formula & space group & case & method & mean NN distance [Å] & geometric slab thickness excluding atomic radii [Å] & minimum atomic pair distance r$_{min}$ [Å] \\
\hline
CoCu & P-3m1 & (10-10) surface, 8.6 Å film & DFT (PBEsol) & 2.415 & 7.085 & 2.350 \\